DFT-PBE predicts that Nb₃Hf (space group P2/m) (remark: doubtful) has a mean Fermi velocity of 3.549 10⁵ m/s.

DFT-PBE gives Ti2MnCo (space group P4/mmm) a mean Fermi velocity of 2.759 10⁵ m/s and a largest spin moment on one atom of 0.376 μB.

PBE+D3(BJ) gives VSe2 (space group R-3m) (on the lattice of TaSe2) a mean Fermi velocity of 2.479 10⁵ m/s, a largest spin moment on one atom of 0.917 μB, a Drude plasma energy (mean over directions) of 2.301 eV, a Drude plasma energy (in the basal plane) of 2.778 eV, a resistivity times mean free path, ρλ (mean over directions) of 31.96 10⁻¹⁶ Ω m² and a resistivity times mean free path, ρλ (in the basal plane) of 22.02 10⁻¹⁶ Ω m².

DFT-PBEsol gives VZrN₂ (space group P-6m2) (remark: doubtful) a mean Fermi velocity of 3.107 10⁵ m/s.

PBE+D3(BJ) gives BiI (space group P6₃/mmc) a mean Fermi velocity of 4.518 10⁵ m/s and an energy relative to the C2/m structure of 767.7 meV/atom.

DFT-PBE gives AlLaLi₂ (space group Fm-3m) (remark: doubtful) a mean Fermi velocity of 3.615 10⁵ m/s.

DFT (LDA) gives Hg₃Sb (space group Pmm2) (in the Ag₃Sb lattice) (remark: doubtful) a mean Fermi velocity of 9.801 10⁵ m/s.

r²SCAN+SOC predicts that Sb (space group Pm-3m) has a mean Fermi velocity of 15.81 10⁵ m/s.